Benchmark for half-Heusler MgPtSb (F-43m)

Lattice constant a
- calculated, r2SCAN: 6.293 Å
- calculated, PBE: 6.349 Å
- calculated, PBEsol: 6.273 Å
- expt.: 6.263 Å (filled zincblende type)